## tin silicide SnSi5 in No. 119, neutral F interstitial defect, silicon-rich, 30 atoms/cell
SevenNet-0 (machine-learned potential) results
formation energy: -1.65 eV

## Cl5INa6 in No. 65, neutral Na vacancy defect (site 1 of 4), 24-atom supercell, referenced to the pure elements
PBE+D4 results
remark: doubtful: it includes the strain energy of another functional's geometry
formation energy: 3.94 eV